DFT results

Within DFT-r2SCAN, the (10-11) surface of Co6V7 (R-3m) (8.0 Å thick film) is found to have a work function of 4.44 eV.
Within SOGGA, the (100) surface of Rh2LaSi2N (I4/mmm) (8.0 Å thick film) is found to have a work function of 3.98 eV.
The (110) surface of Y3Ru2Au (P4/mmm) (4.8 Å film) was studied in DFT-HSE06, where its work function equals 2.86 eV.
The (110) surface of AgZrHf (I4mm) (4.5 Å thick film) was studied in DFT-r2SCAN, where its work function equals 3.85 eV.
The (110) surface of ordered PdIn0.5Ga0.5 (P4/mmm) (10.9 Å thick film) was studied in DFT-PBEsol, where its work function equals 4.62 eV.
The (101) surface of NbTi4Ge3 (I4/mcm) (9.0 Å thick film) was studied in DFT-HSE06, where its work function equals 3.80 eV.
The (001) surface of Ni2Ti3Si4 (C2/m) (20.4 Å thick film) was studied in DFT-r2SCAN, where its work function equals 3.86 eV.
Within DFT-HSE06, a film with its surfaces parallel to the (10-11) planes of PtRh (thickness ≈ 9 Å, indexed as {533} in the underlying cubic cell) is found to have a work function of 5.32 eV.
Within r2SCAN+SOC, the (100) surface of VPt2Pd6 (Fmmm) (5.8 Å film) is found to have a work function of 4.86 eV.
Within DFT-HSE06, the (110) surface of Zr3Fe2Cu (P4/mmm) (4.4 Å film) is found to have a work function of 3.72 eV.
The (11-20) surface of IrO3 (iridium trioxide) (R-3c) (4.8 Å thick film) was studied in DFT-HSE06, where its work function equals 7.29 eV.
The (0001) surface of Al3Ir (P6_3/mmc) (7.7 Å thick film) was studied in DFT-HSE06, where its work function equals 3.35 eV.
A film with its surfaces parallel to the (0001) planes of CuPt2 (around 13 angstroms thick, outermost platinum swapped out for nickel) was studied in DFT-PBEsol, where its work function equals 5.02 eV.
Within DFT-PBEsol, the (101) surface of ZnAg4Ca5 (P4/mmm) (14.3 Å thick film) is found to have a work function of 3.29 eV.
Within SG4, the (110) surface of AgLa3Mg2 (P4/mmm) (11.0 Å thick film) is found to have a work function of 2.93 eV.
Within HISS, the (001) surface of MoTi4N4 (I4/m) (8.4 Å thick film) is found to have a work function of 2.93 eV.
The (100) surface of Sr5CaZn6 (Cmmm) (8.0 Å film) was studied in r2SCAN+SOC, where its work function equals 2.77 eV.
The (100) surface of Cs4PtO4 (I4/m) (8.5 Å film) was studied in DFT-PBEsol, where its work function equals 1.79 eV.
The (11-20) surface of Zr2C (dizirconium carbide) (R-3m) (8.3 Å thick film) was studied in DFT-PBEsol, where its work function equals 3.06 eV.
The (010) surface of AlAg4Au (Cmmm) (12.5 Å thick film) was studied in r2SCAN+SOC (remark: doubtful), where its work function equals 4.32 eV.
The (100) surface of NaPrTiO4 (P4/nmm) (9.3 Å film) was studied in DFT-PBEsol, where its work function equals 2.43 eV.
Within MS1, a two-dimensional structure of NiCo2Te6 (P-31m) (1 layer thick) is found to have a work function of 5.08 eV.
The (100) surface of PtWNb6 (I4/mmm) (11.4 Å thick film) was studied in DFT-PBEsol, where its work function equals 4.47 eV.
The (110) surface of TaRuFeAl (F-43m) (17.0 Å film) was studied in rMS-RPBEl, where its work function equals 4.46 eV.